DFT results

H_i near the SiO2/4H-SiC(0001) and (000-1) interfaces (structure model 3), 1.2 Å into the amorphous SiO2 from interface 1, the Si face, (0001), of 4H-SiC against SiO2, bonded to 1 C at charge +1, bonded to 1 Si at charge -1; HSE06 (remark: one site in one model); net spin moment (charge state -1): 0.00 μB; length of the H atom's shortest bond, to Si (charge state -1): 1.470 Å; intrinsic atomic orbital (IAO) charge of the H atom (charge state -1): -0.11 e
aqueous [Zn(C2H4NO2)3]⁻, distorted octahedral, singlet, ligand bound by 3 amine N and 3 carboxyl O; ligand, in any protonation state: glycinate; B3LYP-D4/C-PCM with no outer waters; highest harmonic wavenumber: 3568 cm-1
Hf0.25Zr0.75O2:Gd (Pca2₁, 6.25% cation-site substitution, 1.56% of O sites vacant for charge balance), stress-free, one quasi-random Zr23Hf7Gd2O63 cell, lowest unconstrained path found for polarization reversal in 32 formula units; r2SCAN+rVV10 (remark: 4f levels left out); volume per cation site (at the transition state): 34.18 Å³; calculated band gap (at the transition state): 4.1 eV
a-In-Zn-O (cation ratio In:Zn = 2:1), O atom (bonded to 3 In and 1 Zn; to 3 In without the defect; 2.37 Å from the defect) at an O vacancy holding one H (charge +1; as H on metal; the missing O was bonded to 2 In and 1 Zn; nearest metals Zn at 1.8 Å, In at 2.1 Å, In at 2.6 Å, In at 3.7 Å and Zn at 3.8 Å); r2SCAN (remark: not checked against measurements; a learned potential made the glass; includes a lasting rearrangement of the glass; without the cell's charged background, about 0.2 eV higher per unit of positive charge; with the core hole its sign may differ); initial-state O 1s binding-energy shift (relative to its element's mean in the defect-free film): 0.04 eV; initial-state O 1s binding-energy shift (relative to the same atom without the defect): 0.44 eV
clean rutile SnO2(110), ordered monolayer of the sulfonic acid C12H26O3S (R-SO3H → RSO3* + H*, R = dodecyl, H* on a surface anion), 3.11 molecules per nm², 2 per cell; BEEF-vdW on rev-vdW-DF2 geometries (remark: this kind of calculation missed its lab check; sensitive to the slab's thickness; such changes were mostly too negative); change in work function on coating (the step in the vacuum level, with no band bending): -1.42 eV
OH/H-terminated Si0.5Ge0.5(100) (OH on Si and H on Ge of each dimer, alternating sides along the row), surface O atom (bonded to Si, and to Zr of the adsorbate; 0.1 Å above the adsorbate-free surface's top heavy atom) beside reacted ZrCp(NMe2)3 (turned into C11H24N3Zr (with H from the slab, on O)), coverage 0.82 per nm²; PBEsol ΔSCF on r2SCAN+rVV10 geometries (remark: its lab check passed, but had no case like this; one random arrangement of the alloy; other products may be lower); core-level O 1s binding energy (from the vacuum level of the adsorbate-free surface, calibrated to one measured line): 534.53 eV
amorphous In-Zn oxide (In:Zn = 1:5), O atom (bonded to 1 In and 4 Zn; 2.87 Å from the defect) at interstitial H (charge +1; as a hydroxyl; nearest metals Zn at 2.2 Å, Zn at 2.3 Å, Zn at 2.5 Å, Zn at 2.8 Å and Zn at 2.9 Å); HSE06 on r2SCAN geometries (remark: such values missed their lab check; a learned potential made the glass); quadrupole coupling C_Q of ¹⁷O: -2.56 MHz
gas-phase protolysis Pt(acac)2 + (CH3)3CNH2 → Pt((CH3)3CNH)(acac) + Hacac, Hacac: acetylacetone (enol), acac: acetylacetonate; PW6B95-D3(BJ)//ωB97X-D3(BJ) (remark: the same calculation in ωB97M-V missed its lab check on transition metals' reaction enthalpies); reaction enthalpy at 298 K: 141.2 kJ/mol